formula	symmetry	method	mean atomic volume of the structure optimised with a machine-learned potential and not with DFT [Å³/atom]	energy of formation ΔE$_f$ from a machine-learned interatomic potential at the geometry optimized with that potential rather than DFT [eV per atom]	MLIP energy above competing phases (MLIP-relaxed structure, no DFT relaxation) [meV per atom]
tetragonal As$_6$Cs$_3$Tc$_4$W$_2$	I4/mmm	a learned potential, on a structure that the potential relaxed and DFT didn't	23.42	-0.257	110